1. ZnIn2SnP4 (space group I-42m): r2SCAN particle elongation (Gibbs–Wulff construction) 1.05, flatness of the equilibrium crystal habit 1, Wulff area fraction of the main facet family 47 %, surface energy weighted by Wulff facet area fractions 0.79 J m⁻², E_f of a 5 nm nanoparticle -0.164 eV/atom, sphericity of the equilibrium crystal shape 0.94